First-principles data

LAK on r²SCAN geometries run on reduced-density amorphous InGaZnO₄ (ρ = 4.75 g cm⁻³), O atom (bonded to 2 In and 2 Zn; 3.85 Å from the defect) at interstitial H (charge -1; as H on metal; nearest metals Ga at 1.6 Å, In at 2.9 Å, Zn at 2.9 Å, In at 3.1 Å and Zn at 3.1 Å) (remark: such values missed their lab check; a learned potential made the glass; the structure isn't a minimum in HSE06; usually not the lowest form at this charge; includes a lasting rearrangement of the glass) finished: quadrupole coupling C_Q of ¹⁷O = -2.88 MHz